First-principles data

At the r2SCAN+rVV10 level, the Fe_Ti defect in D019 trititanium aluminide (1 in 18) shows a substitution energy E_sub of 0.66 eV.
At the HSE level, the S_P defect in NiMgP (P6₃/mmc) (1 in 8) (remark: doubtful: it includes the strain energy of another functional's geometry) shows a substitution energy E_sub of -0.63 eV.
According to TM, the S_O defect in BiBa₂KO (P2/m) (1 in 6) (remark: doubtful: it includes the strain energy of another functional's geometry) has a substitution energy E_sub of 1.79 eV.
According to HSE, the Al_Sn defect in SnSrF₆ (R3̄) (1 in 4) (remark: doubtful: it includes the strain energy of another functional's geometry) has a substitution energy E_sub of 0.18 eV.
At the GGA-PBEsol level, the Cl_F defect in MnCaCs₂F₆ (Fm3̄m) (1 in 18) shows a substitution energy E_sub of 2.39 eV.
According to LAK, the Br_S defect (site 1 of 2) in ordered PbS₀.₄Se₀.₂Te₀.₄ (C2) (1 in 6) (remark: doubtful: it includes the strain energy of another functional's geometry) has a substitution energy E_sub of -0.05 eV.
At the revTPSS level, the Ga_Ge defect (site 4 of 9) in SnGe₉Si₂ (Cm) (1 in 27) (remark: doubtful: it includes the strain energy of another functional's geometry) shows a substitution energy E_sub of 0.15 eV.
According to r²SCAN, the As_N defect in Ti₃GeN₂ (P6₃/mmc) (1 in 16) has a substitution energy E_sub of 5.18 eV.